Simulation summary

When NiRhCo8 (P4/m) is calculated with LDA (remark: doubtful: it includes the strain energy of another functional's geometry), the mixing energy relative to RhCo4 and NiCo4 in the I4/m structure is 4.185 meV/atom.